Simulation summary

When the Ga_Si-In_Si associate in diamond cubic elemental silicon [Fd3̄m] (spin state with total moment 0 μB for defect charge 0 and 1 μB for defect charge -1) is calculated with HISS (remark: such values missed their lab check), the emission FWHM at 0 K for electron capture in charge state 0 is 0.17 eV and the emission FWHM at 0 K for hole capture in charge state -1 is 0.14 eV.
We ran RPBE on a Si DB (back bonds: 2 Ge, 1 O) near the HfO₂/SiO₂/Si₀.₇₅Ge₀.₂₅(001) interface (Si₀.₇₅Ge₀.₂₅ pseudomorphic to Si) (0.4 Å into the Si0.75Ge0.25 from interface 4, the lower (001) face of Si0.75Ge0.25 against SiO2, total charge 0, reaction: Si-H + H2S → Si-SH + H2) (remark: one path at one site in one model; not checked against measurements) and found that its activation barrier in the forward direction is 1.44 eV.
We ran hybrid DFT (HSE06) on Au_Ge in cristobalite-like germanium(IV) selenide [I4̄2d] and found that its Au–Se nearest-neighbour bond length for charge +2 is 2.44 angstrom, its Au off-site displacement, q = +2 is 1.80 angstrom, its Au–Se nearest-neighbour bond length for charge +1 is 2.38 angstrom, its Au off-site displacement, q = +1 is 0.50 angstrom, its Au–Se nearest-neighbour bond length for charge -1 is 2.49 angstrom and its Au off-site displacement, q = -1 is 0.03 angstrom.
When Nb_Ga in monoclinic gallium sesquioxide (charge +1, spin 1/2, on the Ga site with 6 O at a mean 2.00 Å, about Cs symmetry, nucleus: Ga with 4 O at 1.82 to 1.85 Å, 3.35 Å from the atom with the most spin, mean of 2 alike) is calculated with DD-PBE0 on HSE06 geometries (remark: the isotropic part lacks core polarization), the isotropic hf interaction constant a of ⁶⁹Ga is 64.7 MHz and the ⁶⁹Ga anisotropic hyperfine parameter b (A∥ = a + 2b) is 2.38 MHz.
When Al_N in 2H-aluminium nitride (spin state with total moment 3 μB for defect charge +1 and 2 μB for defect charge 0) is calculated with DD-r²SCAN + one-dimensional multiphonon theory with HSE06 coupling (remark: the carrier changes its orbital on the way; from an extrapolated curve; other routes probably dominate; such values missed their lab check badly, and real capture can be far faster), the direct multiphonon electron capture cross-section at 300 K, charge state +1 is 4.9e-21 cm².
We ran HSE06 on r²SCAN geometries on an O atom (bonded to 3 In; 2.92 Å from the defect) at interstitial H (charge -1; as a hydroxyl; nearest metals Zn at 2.4 Å, In at 2.5 Å, Zn at 2.6 Å, In at 2.8 Å and In at 3.1 Å) in amorphous oxide of In and Zn in the atomic ratio 2:1 (remark: such values missed their lab check; a learned potential made the glass; metals trap two of the electrons, and in HSE06 such forms are almost never as stable as charge +1; includes a lasting rearrangement of the glass; the sign means little, as η is near 1) and found that its ¹⁷O QCC (C_Q) is 3.92 MHz.
When the reaction HCl* → Cl* + H* on Si-terminated IrSi(011) (axes b < a < c) precovered with 12.7 F per nm² (1.57 nm² cell) is calculated with RPBE//rev-vdW-DF2 (remark: the surface itself rearranges; the layer rearranges into a lower form than its reference; the layer has a lower arrangement that the search missed; counts from the reactant's rearranged layer; the search may have missed a lower arrangement of the layer; may include a further rebuilding of the surface; the layer is metastable; only an estimate, as no saddle converged), the activation energy (E_a) relative to the adsorbed reactant state is 0.66 eV.
We ran DFT (r2SCAN) on a Zn atom (bonded to 4 O; 3.12 Å from the defect) at an O vacancy holding two H (charge +2; as one H on metal and a hydroxyl; the missing O was bonded to 2 Ga and 1 Zn; nearest metals Ga at 1.7 Å, Zn at 2.1 Å, Ga at 2.9 Å, Ga at 3.1 Å and Zn at 3.3 Å) in amorphous In-Ga-Zn oxide (In:Ga:Zn = 1:2:1) (remark: such values missed their lab check; a learned potential made the glass; includes a lasting rearrangement of the glass) and found that its ⁶⁷Zn NQCC (C_Q) is 43.6 MHz and its quadrupolar asymmetry parameter η_Q is 0.23.
When Niᵢ in monoclinic zirconium(IV) oxide (q = +2, defect density 1×10²⁰ cm⁻³, without phonon-carrier scattering, orientational average) is calculated with r²SCAN + T-matrix and Boltzmann transport (remark: this method missed its lab check on dopants that give free carriers; the defect's scattering is probably a little low; the host's anharmonic force constants fit less well than usual), the phonon thermal conductivity at 200 K is 14.0 W/mK, the phonon thermal conductivity at 400 K is 7.26 W/mK and the phonon thermal conductivity at 600 K is 5.15 W/mK.
We ran RPBE on a Si dangling bond (backed by two Si and one Ge, a model of the Pb1 centre) near the interface of SiO₂ layer on Si₀.₅Ge₀.₅(001) strained to match silicon in-plane (1.0 Å into the Si0.5Ge0.5 from interface 1, total charge 0, reaction: Si• + HCl → Si-Cl + H) (remark: one path at one site in one model; a route with other bond changes is lower; not checked against measurements) and found that its activation barrier in the forward direction is 1.75 eV and its reverse barrier is 0.28 eV.
When Sc at the Σ3 (111)[1-10] symmetric tilt grain boundary (coherent twin) in fcc Cu (substituting for Cu, 1.51 solute atoms per nm²) is calculated with PBEsol + Landauer transport (remark: the same calculation in r2SCAN missed its lab check on pure metals' clean boundaries; the solute hardly binds there; the solute's site lies off the boundary plane; may not be converged), the added area-specific resistance vs. the undoped boundary is 0.124 fΩ m², the AR is 0.151 fΩ m², the mean electron reflectance is 14.4 % and the area-normalized Landauer conductance is 0.9541 ×10¹⁵ S/m².
We ran HSE06 ΔSCF on r²SCAN geometries on the C_O-In_Hf associate in monoclinic hafnium(IV) oxide [P2₁/c] (charge +3, on the O site with 3 Hf at 2.04 to 2.14 Å, atom: In with 4 O at 2.03 to 2.36 Å and 1 C at 2.15 Å, part of the defect) (remark: such values missed their lab check, which had only other elements) and found that its In 3d core-level binding energy shift relative to substitutional In on the Hf site in charge state -1 is 0.99 eV.
When chromium diffusing by the vacancy mechanism in ruthenium monoaluminide (RuAl) [Pm3̄m] (on the Al sublattice, in a pair with one Al vacancy) is calculated with optB86b-vdW on r²SCAN geometries (remark: in the lowest pair an atom of Ru has filled the Al vacancy and left its own site empty), the μ(Cr) in the lowest-energy state is 0.58 Bohr magnetons.
When a C atom (bonded to 3 H and N; one of 2 alike) of intact adsorbed SiMe3(NMe2) on clean (101̄0)-oriented GaN surface (θ = 1.01 nm⁻²) is calculated with r²SCAN ΔSCF on r²SCAN+rVV10 geometries (remark: its lab check passed, but had no case like this; at best metastable, as a reacted form is lower), the binding energy E_b of the carbon 1s level with respect to the vacuum level of the surface without adsorbates (calibrated to one measured line) is 290.96 eV.
We ran rev-vdW-DF2 on the reaction Si2H6* → SiH3SiH2* + H* on Si-terminated NiSi2(111) precovered with 15.6 Ni per nm² (1.15 nm² cell) (remark: this method missed its lab check on clean surfaces' barriers; the surface itself rearranges; an adsorbate has partly split) and found that its activation energy (E_a) relative to the adsorbed reactant state is 0.56 eV.
We ran DD-r²SCAN on Au_Zn in zinc-blende ZnS (spin state with total moment 1 μB for defect charge 0 and 0 μB for defect charge -1) (remark: such barriers missed their lab check, and real ones can be far lower) and found that its ΔE_b for h⁺ capture (Marcus), initial charge state -1 is 0.65 eV.
We ran r²SCAN+rVV10 on the band of the O-H stretch of weakly hydrogen-bonded OH bonded to Si (2 modes per cell) at the reacting site before the step O-HfCl3* + HCOOH → O-HfCl2(O2CH)* + HCl (earlier: HfCl4 binds at O-H and loses Cl as HCl) on OH-terminated α-cristobalite SiO₂(101) with 4.9 single Si-OH groups per nm² (1.6 nm² per periodic cell) and found that its average interatomic distance in the bonds that stretch is 0.963 angstrom, its Cartesian force constant of the bonded pair projected onto the bond axis is 49.1 eV/Å² and its length of the H···Cl or H···O hydrogen bond is 2.54 angstrom.
When an O atom (bonded to 2 In and 2 Zn; 2.65 Å from the defect) at interstitial H (charge -1; as H on metal; nearest metals In at 2.0 Å, In at 2.0 Å, Zn at 2.6 Å, Zn at 3.0 Å and Ga at 3.2 Å) in amorphous indium gallium zinc oxide with an atomic ratio of In:Ga:Zn = 5:1:3 is calculated with DFT (r2SCAN) (remark: not checked against measurements; a learned potential made the glass; usually not the lowest form at this charge; without the cell's charged background, about 0.2 eV higher per unit of positive charge; with the core hole its sign may differ), the O 1s binding energy shift in the initial-state approximation, relative to the O mean in the pristine film is 0.44 eV and the initial-state O 1s core-level binding energy shift relative to the same atom in the defect-free structure is -0.18 eV.
When AlH3(N(CH3)3) adsorbed on Al/Rh-terminated RhAl(110) precovered with 5.9 Cl per nm² (slab cell with a surface area of 1.01 nm²) is calculated with rev-vdW-DF2 (remark: this method missed its lab check on clean surfaces; the layer rearranges into a higher form than its reference, and a lower one may exist; it may split as it lands), the change in adsorbate binding energy from the clean surface (positive = weakened, negative = strengthened) is 0.34 eV.
When the Mg_B-Hᵢ associate in cubic boron nitride (q = +1, S = 1/2, approximate Cs symmetry) is calculated with DD-PBE0 on HSE06 geometries (remark: probably depends on the cell's size), the N↑ − N↓ summed over all B atoms is -0.01 electrons, the N↑ − N↓ summed over all H atoms is 0.00 electrons, the N↑ − N↓ summed over all Mg atoms is 0.02 electrons and the N↑ − N↓ summed over all N atoms is 0.99 electrons.
We ran PBE0-D3(BJ)//ωB97X-D3(BJ) on the gas-phase dissociative electron attachment e⁻ + TeMePh → TeMe⁻ + Ph (remark: not checked against measurements) and found that its thermodynamic threshold energy at 0 K is 1.04 eV.
We ran DFT (r2SCAN) on iridium diffusing by the vacancy mechanism in molybdenum mononitride (MoN) [Pnma] (Mo-site substitution plus Mo vacancy, b < c < a cell convention) and found that its net Bader charge of the Ir atom in the transition state is 0.70 e, its magnetic moment of Ir at the transition state is 0.02 Bohr magnetons, its transition-state relaxation volume is -0.2 Å³, its d_min(Ir-N) at the TS is 2.10 angstrom and its d_min(Ir-Mo) at the TS is 2.66 angstrom.
We ran hybrid DFT (HSE06) on Ga_Zn in MgZn₃Se₄ [P4̄3m] (ordered alloy) and found that its Ga–Se nearest-neighbour bond length for charge +1 is 2.43 angstrom and its Ga off-site displacement, q = +1 is 0.01 angstrom.
We ran binary-encounter-Bethe (BEB) theory on G0W0 levels//ωB97X-D3(BJ) on gaseous SiH2(OMe)2 (name: dimethoxysilane) (remark: this method missed its lab check) and found that its maximum total electron-impact ionization cross section is 12.9 Å².